When Cu2TaNbO6 (C2/m) is calculated with PBEsol+U (remark: doubtful: it includes the strain energy of another functional's geometry), the energy of mixing from CuNbO3 and CuTaO3 in the C2/m structure is 2.572 meV/atom.